Simulation summary

* CrRh12Pt3 (P4/mmm): r2SCAN net magnetic moment μ 0.00 μB per atom
* Mn₂O₅P (Pnma, orthorhombic): r2SCAN+U net magnetic moment μ 0.00 μB per atom
* GaPdPu (P6₃/mmc, hexagonal): r2SCAN net magnetic moment μ 0.00 μB per atom
* Ge₂Mn₆ScSn₄ (P6/mmm, hexagonal): r2SCAN net magnetic moment μ 0.00 μB per atom
* C₂₀H₁₂MnN₂O₄ (C2/c, monoclinic): r2SCAN+rVV10 net magnetic moment μ 0.00 μB per atom
* O₆PbPuY (P3̄1c, trigonal): r2SCAN+U net magnetic moment μ 0.00 μB per atom
* La₃O₆V (Cmc2₁, orthorhombic): r2SCAN+U net magnetic moment μ 0.20 μB per atom
* AlHfV (Imma, orthorhombic): r2SCAN net magnetic moment μ 0.00 μB per atom
* F₂Fe₂HO₃P (Pnma, orthorhombic): r2SCAN+U net magnetic moment μ 0.00 μB per atom
* Cu₂FeLa₈ (C2/m, monoclinic): r2SCAN net magnetic moment μ 0.00 μB per atom
* Ba₄Cu (I4/m, tetragonal): r2SCAN net magnetic moment μ 0.00 μB per atom
* BiY₂ (P4/nmm, tetragonal): r2SCAN+rVV10 net magnetic moment μ 0.11 μB per atom